First-principles data

PBEsol+DMFT run on NbCo4Ni in F-43m, W substituting for Nb, 1 in 4 finished: largest paramagnetic-state d-shell local moment at long times = 0.508 μB, maximum equal-time d-shell moment = 1.754 μB
DFT-HSE06 run on Sr2LuNbO6 (010) surface in P21/c, #14, 5.8 Å thick film finished: surface energy σ = 1.04 J m-2
DFT-r2SCAN run on Y8PtGe3Te4 in R-3m, neutral Te vacancy (site 2 of 2), 32-atom cell, from the pure elements finished: formation enthalpy = 4.15 eV
SevenNet-l3i5 (machine-learned potential) run on Rb2OsCl4Br2 (100) surface in I4/mmm, #139, 10.7 Å thick film finished: surface energy σ = 0.06 J m-2
DFT-PBEsol run on Mg2TaAlB8 in P6/mmm, #191, neutral aluminum on the tantalum site, 48 atoms per supercell, pure elements as reference finished: formation enthalpy = 2.31 eV
DFT-PBEsol run on Zn5S2Te3 in I-4m2, #119 finished: harmonic average of the effective mass of holes over crystal directions = 0.233 m_e, VRH shear modulus G = 26.82 GPa, Hill-averaged Young's modulus = 69.95 GPa, C11 = 104.3 GPa, C12 = 29.32 GPa
DFT-r2SCAN run on HfV2O7 in Pa-3, Ag substituting for V, 1 in 8 finished: theoretical max. energy gap near E_F = 0.970 eV, theoretical ε(lowest unoccupied) − ε(highest occupied) = 0.970 eV
DFT-r2SCAN run on PdTl2F6 in Fm-3m, (110) surface, 6.0 Å film finished: CBM depth below vacuum = 5.41 eV